Within r2SCAN-D4//ωB97X-D3(BJ), O2CH⁻ formation from gaseous Rh(O2CH)2 by electron-induced ion-pair dissociation, leaving Rh(O2CH)⁺ (remark: not checked against measurements) is found to have a thermodynamic energy threshold E_thr at 0 K of 8.98 eV.
Within RPBE//rev-vdW-DF2, C6H6* + O* → cyclo[CCHCHCHCHCH]* + OH* on the W(110) surface (remark: not checked against measurements) is found to have a ΔE_rxn (species adsorbed separately) of 1.26 eV.
Within PBEsol ΔSCF on r2SCAN+rVV10 geometries, an O atom (bonded to C and Hf; one of 2 alike) of intact adsorbed Hf(OMe)4 on dehydrated a-SiO2 surface carrying free OH groups (1.4 per nm²) alongside strained, exposed Si atoms (coverage = 0.69/nm2) (remark: its lab check passed, but had no case like this; one small patch, and a learned potential made the glass; the surface is metastable, as it has a lower form; at best metastable, as a reacted form is lower) is found to have an EB(O 1s) (adsorbate-free surface E_vac = 0, calibrated to one experimental line) of 538.01 eV and an O 1s binding energy shift relative to the substrate peak of -0.16 eV.
The reaction butanal → C4H7O* + H* (as an enolate) on amorphous Al2O3 with 7.2 OH/nm² (A = 1.11 nm² per cell) was studied in HSE06-D3(BJ)//r2SCAN+rVV10 (remark: not checked against measurements; one patch of a glass that a learned potential made; the slab has a lower form), where its ΔE_rxn (separated reactants → adsorbed products, surface annealed) equals -0.54 eV.
the gas-phase reaction Si(CH3)3(OCH3) + Si(OH)(CH3)(OSiH3)2 → Si(CH3)(OSiH3)2(OSi(CH3)3) + CH3OH (second reactant: a molecular model of a silanol beside a methyl; surface modeled: a low-k organosilicate) was studied in ωB97X-D3(BJ), where its new Si–O bond length in the first product equals 1.66 Å, its Mayer's bond order for the new silicon-oxygen bond in the first-listed product equals 1.05, its q(Si) at the reaction center of product 1 (Hirshfeld) equals 0.46 e, its r(H–O) for the bond formed in the second product equals 0.96 Å and its second-product Mayer bond order for the newly created H–O bond equals 0.98.
A Ga atom (bonded to 5 O at 1.81 to 2.15 Å) in amorphous gallium-zinc oxide (1:2 Ga:Zn) (quenched sample no. 2, free of defects) was studied in r2SCAN meta-GGA (remark: such values missed their lab check; a learned potential made the glass; the sign means little, as η is near 1), where its nuclear quadrupole coupling constant C_Q of ⁷¹Ga equals 27.8 MHz and its electric-field-gradient (EFG) asymmetry η equals 0.98.
a cluster of 2 Ir atoms on graphene (energetically preferred 3D or upright adsorption geometry) was studied in r2SCAN+rVV10, where its d_min(Ir-Ir) in the cluster equals 2.21 Å, its d_min to surface C equals 2.32 Å, its sum of the Bader charges of the cluster atoms equals 0.06 e, its sum of the Hirshfeld spin moments of the cluster atoms equals 0.0 μ_B and its cluster adhesion energy referenced to the unrelaxed gas-phase cluster in its supported shape (positive means bound) equals 1.43 eV.
Within harmonic transition-state theory on RPBE//rev-vdW-DF2, the reaction SiH3SiH2* → SiH3* + SiH2* on Si-terminated tetragonal MoSi2(112) is found to have a base-10 logarithm of the forward reaction rate constant in s⁻¹ at 200 °C of 5.2, a base-10 logarithm of the forward reaction rate constant in s⁻¹ at 300 °C of 6.5, a base-10 logarithm of the forward reaction rate constant in s⁻¹ at 400 °C of 7.4 and a log10 of the backward rate constant in site⁻¹ s⁻¹ at 300 °C and unit coverages of 3.2.
Within ωB97M-V//ωB97X-D3(BJ), the gas-phase dissociative electron attachment e⁻ + RuO2I2 → RuOI2 + O⁻ (remark: not checked against measurements; unsure, as CCSD(T) disagrees; a ground state's spin is unsure) is found to have a thermodynamic energy threshold E_thr at 0 K of 2.34 eV.
Within B2GP-PLYP-D3(BJ)//ωB97X-D3(BJ), gaseous Ti(OMe)⁻ (triplet, anion of: methoxotitanium) (remark: the singlet is spin-contaminated, so the true gap is probably about twice this) is found to have a singlet–triplet electronic energy gap (ES − ET) of 0.44 eV.
Within rev-vdW-DF2, the reaction CH3NHCHCH2* → CH3NHCCH2* + H* on Ni(111) (remark: this method missed its lab check) is found to have a forward activation barrier from the adsorbed reactant of 0.60 eV and a transition-state energy relative to the gas-phase reactant of -0.94 eV.
Within scalar-relativistic r2SCAN, an isolated He⁰–As⁰ atom pair (different orbitals for different spins, lowest state found) is found to have a twice the total spin projection (2S_z) at 0.7 Å of 1, a twice the total spin projection (2S_z) at 0.8 Å of 1, a twice the total spin projection (2S_z) at 0.9 Å of 1, a twice the total spin projection (2S_z) at 1 Å of 1, a twice the total spin projection (2S_z) at 1.1 Å of 1 and a twice the total spin projection (2S_z) at 1.2 Å of 1.
An oxygen interstitial in bixbyite indium(III) oxide [Ia-3] (charge +2, atom: O with 2 O at 1.44 to 1.46 Å and 1 In at 2.40 Å, part of the defect) was studied in HSE06 ΔSCF on r2SCAN geometries (remark: such values missed their lab check), where its O 1s binding energy shift with respect to the pristine bulk equals 6.18 eV.
Within r2SCAN meta-GGA, Pd/Si-terminated Fe2P-type Pd2Si(0001) with 8.3 O atoms per nm², deposited at random and annealed (mean of 2 samples, cut with its top layer 1.75 Å above the next (Pd/Si) layer, termination variant 1, 145 Å² surface cell) (remark: not checked against measurements) is found to have a share of surface-reflected electrons that conserve k∥ of 0.50 and an interband share of electron reflection of 0.42.
the Al_Si defect in the topmost plane of the Si-terminated (110) surface of Mo3Si was studied in rev-vdW-DF2, where its perpendicular height of aluminum measured from the outermost atoms of the clean surface equals 0.18 Å, its Al displacement from the ideal lattice site equals 0.19 Å, its shortest d(Al–Mo) equals 2.68 Å, its q_Bader(Al) equals 0.61 e and its maximum relaxation distance of any host atom equals 0.05 Å.
Within HSE06 hybrid DFT, substitutional hafnium on the silicon site in β-silicon nitride (most stable configuration of each charge state) (remark: not checked against measurements) is found to have a formation energy relative to the unstrained crystal at -1.5% hydrostatic volume strain, defect charge 0 of 296 meV, a formation energy relative to the unstrained crystal at +1.5% hydrostatic volume strain, defect charge 0 of -291 meV, a formation energy at -2% (001) biaxial strain relative to the unstrained crystal, q = 0 of 468 meV, a formation energy at +2% (001) biaxial strain relative to the unstrained crystal, q = 0 of -528 meV, a change in defect formation energy at -1% strain under uniaxial stress along [100] for charge state 0, most favorable orientation of 42 meV and a change in defect formation energy at +1% strain under uniaxial stress along [100] for charge state 0, most favorable orientation of -130 meV.
Within DD-RSH-CAM, interstitial P in alpha-TeO2 [P41212] (remark: this charge state isn't settled) is found to have a nearest-neighbour P–O distance, charge state +5 of 1.51 Å, a nearest-neighbour P–O distance, charge state +3 of 1.48 Å, a nearest-neighbour P–O distance, charge state +1 of 1.52 Å and a nearest-neighbour P–O distance, charge state -1 of 1.53 Å.
The reaction pyrrole → C4H4N* + H* (by C-H scission, on the surface's metal atoms) on pristine (100) surface of TiN (A = 1.16 nm² per cell) was studied in r2SCAN+rVV10, where its dTS(C–H) of the bond cleaved in the reaction equals 1.63 Å, its lower bound for the imaginary normal-mode frequency of the first-order saddle point equals 774 cm^-1 and its ZPE contribution to the energy of the transition state measured from the separated reactants equals -0.19 eV.
gaseous Ru(acac)2⁻ (doublet, anion of: bis(acetylacetonato)ruthenium) was studied in ωB97X-D3(BJ), where its distance between the central Ru atom and a coordinating O atom equals 2.029 Å, its minimum O-Ru-O angle equals 87 degrees and its widest O–Ru–O angle equals 180 degrees.
The adsorbed product of the step N-H* + Hf(NMe2)4 → N-Hf(NMe2)3* + HNMe2 on AlN(10-10) with one NH2 on each surface Al atom and one H on each surface N atom (coverage = 1.08/nm2) was studied in r2SCAN on r2SCAN+rVV10 geometries (remark: the product may have lower forms), where its adsorbate-induced VL shift vs. the surface before adsorption equals 0.62 eV.
Within r2SCAN meta-GGA, the fcc Cu(111) junction with an C areal density of 12 × 10¹⁸ m⁻² between the two Cu leads (bottom layer first, close-packed rows kept parallel, leads in twinned orientation) (remark: this method missed its lab check; an idealized interface; the parted faces rebuild; a lower structure may exist) is found to have a separation energy per unit area at the weakest plane of 2.26 J m-2.
One triplet O2 molecule in a-SiN:H with 20 at.% H (Si44N62H26 model) (guest in the most stable position of one cell, its centre 2.13 Å from the nearest atom of the empty glass, nearest guest–host pair O–H at 2.15 Å) was studied in r2SCAN on r2SCAN+rVV10 geometries (remark: not checked against measurements; the glass is a bond-switching model; the search can miss sites where the gas takes an electron or reacts), where its E(host + dissolved gas) − E(host) − E(free gas) equals 0.42 eV.
Within r2SCAN meta-GGA, N on O's site at the inversion domain boundary of the type IDB* on (10-10) in ZnO [P63mc] (charge -1) is found to have a net atomic charge of N from Bader analysis, site nearest the fault plane of -1.54 e, a nearest-neighbor distance of N on the site nearest the fault plane of 1.896 Å, a QTAIM charge of N at a site remote from the fault of -1.53 e and a shortest interatomic distance to N at a site far from the fault of 1.906 Å.
Within rev-vdW-DF2//r2SCAN+rVV10, HCl adsorbed on GaN(0001), with three F for every four top Ga atoms (coverage 0.95 per nm², intact) (remark: not checked against measurements; the slab has an unscreened polarization field; at best metastable, as a reacted form is lower in r2SCAN+rVV10) is found to have a binding energy to the surface (negative if bound) of -0.16 eV.